First-principles data

Crystal & Symmetry & Method & Result \\
\hline
KRu4P4 & Cmmm & r2SCAN+rVV10 & net spin moment 0.00 μB/atom \\
AgTl$_{2}$SbSe$_{3}$ & P2$_{1}$3 & HSE06 & theoretical minimum direct energy gap 1.53 eV \\